First-principles data

[r2SCAN+D3(BJ)] HfS3TeW [P3m1], at 1.5 GPa: unit-cell edge length a = 3.463 Å, lattice parameter c = 12.15 Å, crystal density = 7.713 g/cm³, ⟨dNN⟩ = 2.520 Å, shortest Te–X distance (X in the first shell) = 2.851 Å, first-shell Te bond distance (max.) = 2.851 Å
[DFT (LDA)] S2W [Pa-3]: average DOS within approximately ±0.4 eV of the Fermi level = 0.978 states/eV per atom, total energy with respect to the R3m structure = 648.0 meV atom⁻¹
[DFT (LDA)] S3Se3Sn2Ti, free-standing 2D crystal (remark: doubtful): E_vac − E_VBM = 6.3 eV
[DFT (r2SCAN)] CuGa2InO4 [P-6m2]: average volume per atom = 12 Å3/atom
[DFT (LDA)] Fe3Co3Si2 [R3m], +1% biaxial strain in the (0001) plane: strain along the (0001) plane normal = -0.625 %
[PBE+D3(BJ)] BrNZr [Pmmn], with the lattice vectors of ZrNI: εs = 18
[DFT-PBEsol] GeSiO4 [P-421m]: formation enthalpy = -2.3 eV atom⁻¹
[DFT-PBE] SrMnZnSb2 [Pnma]: largest atomic spin magnetic moment = 3.690 μ_B
[DFT-PBEsol] O9STe2 [Cmmm], at 16 GPa: average DOS within approximately ±0.4 eV of the Fermi level = 0.168 states/eV per atom
[DFT (LDA)] V3ReS4Se4 [P-6m2]: calculated E_gap = 0.0 eV
[DFT (r2SCAN)] Fe7MnN2 [P4/mmm]: net magnetization = 2.2 μ_B/atom
[EAM (force field)] CoCu2Ni [P3m1]: average volume per atom = 12 Å3/atom